When Ni<sub>3</sub>Pd<sub>3</sub>Se<sub>8</sub> (#166) is calculated with r²SCAN, the calculated band gap is 0.0 eV.
We ran HSE06 on Cs2SCl6 (Fm-3m) and found that its calculated band gap is 2.9 eV.
When As<sub>2</sub>CaRb<sub>2</sub>Zn (#72) is calculated with HSE06, the calculated band gap is 1.5 eV.
We ran HSE06 on C<sub>10</sub>H<sub>20</sub>N<sub>2</sub>O<sub>2</sub> (#2) and found that its calculated band gap is 5.9 eV.
We ran HSE06 on Fr3AmSb2O6 (P-3m1) and found that its calculated band gap is 2.9 eV.
When C<sub>18</sub>H<sub>12</sub>FNO<sub>3</sub> (#2) is calculated with HSE06, the calculated band gap is 2.0 eV.
Measurements on FO2Ta (Pm-3m) find an optical gap of 4.1 eV (powder, diffuse reflectance). When FO<sub>2</sub>Ta (#74) is calculated with HSE06, the calculated band gap is 4.1 eV.
When C<sub>14</sub>H<sub>10</sub>F<sub>4</sub>I<sub>2</sub>N<sub>6</sub> (#14) is calculated with r2SCAN+rVV10, the calculated band gap is 2.8 eV.